[a mean-field microkinetic model on r2SCAN+rVV10//rev-vdW-DF2 (worse than guessing on published processes)] molybdenum deposition on the (110) face of Mo by thermal ALD cycles of (η⁵-C5H4Et)2MoH2/H2, doses: 10 Pa for 2 s then 100 Pa for 10 s, with 5 s purges (remark: this model missed its lab check; the precursor already loosens a ligand as it lands; the model has no sink for the precursor's carbon, so any that stays limits growth; no growth of Mo, with solid MoC favoured; that may be false, as this functional puts deposition too far uphill): net number of Mo atoms deposited per unit area per cycle at 100 °C = 0.00 atoms/nm², net number of Mo atoms deposited per unit area per cycle at 200 °C = 0.00 atoms/nm², net number of Mo atoms deposited per unit area per cycle at 400 °C = 0.00 atoms/nm²